Simulation summary

formula, space group, method, enthalpy of formation [eV/atom]
Hf2Rh2Al, Immm, DFT-r2SCAN, -0.85
Co3Mn3Sb2O16, P1, r²SCAN+U, -1.47
ordered Mg0.5Cd2.5AsCl3, P-3m1, r²SCAN+rVV10, -1.12
NaCa2Al4(CO3)4(OH)8Cl, P4/nmm, r²SCAN+rVV10, -2.13